We ran r²SCAN on Nb5MoSb2 (No. 115) and found that its −ΔE_rxn for H2 uptake is 0.44 eV per molecule and its gravimetric H2 uptake in the first step is 0.61 %.
When La3RuIn (No. 62) is calculated with r²SCAN (remark: the crystal is unstable), the −ΔE_rxn for H2 uptake is 1.90 eV per molecule.